{"formula": "Pb₂SSe", "sg": "#10", "case": "(010) in-plane biaxial strain of +2%, no out-of-plane cell relaxation", "xc": "PBEsol", "remark": "without LO-TO splitting", "highest zone-center phonon [cm-1]": 199}
{"formula": "AsGeMgN", "sg": "#156", "case": "cell parameters taken from MgGeNSb", "xc": "HSE06", "calculated smallest direct gap [eV]": 1.463}
{"formula": "WTi3Si3Ge", "sg": "Pm", "case": "+2.4% biaxial strain in the (001) plane", "xc": "r2SCAN", "longest distance from Si to its first shell of neighbours [Å]": 3.147, "strain normal to the (001) plane [%]": -2.138}
{"formula": "SiSn₇", "sg": "#156", "case": "biaxially strained by +0.75% in the (10-10) plane", "xc": "r2SCAN", "volume [Å³/atom]": 33.6}
{"formula": "HfO₆Sr₂Ti", "sg": "#25", "xc": "PBE", "remark": "doubtful", "hole mass (harmonic mean over directions) [m_e]": 1.349}
{"formula": "HfNbSi₄Ti₂", "sg": "#47", "case": "biaxially strained by +1.2% in the (001) plane", "xc": "PBE", "density of states within about 0.2 eV of the Fermi level [states/eV per atom]": 0.594, "energy relative to the unstrained cell [meV/atom]": 2.147, "mean in-plane stress, positive in tension [GPa]": 1.812}
{"formula": "MgO₈W₂Zn", "sg": "#3", "xc": "r2SCAN", "calculated smallest direct gap [eV]": 3.493}
{"formula": "Bi₂FeO₆Sc", "sg": "#146", "case": "biaxially strained by +2.25% in the (0001) plane", "xc": "HSE06", "remark": "not the ground state", "magnetic moment [μB/atom]": 0.50}